Simulation summary

We ran MACE-MPA-0 (machine-learned potential) on VRuRh4 (P2/m) and found that its polycrystalline shear modulus in the Voigt-Reuss-Hill approximation is 140.9 GPa, its E_Hill is 359.4 GPa, its Poisson's ratio ν_H in the Hill approximation is 0.276, its longitudinal wave speed c_L in a polycrystal is 6.383 km/s, its transverse acoustic velocity v_T in polycrystalline form is 3.553 km/s and its Θ_D (elastic) is 489.0 K.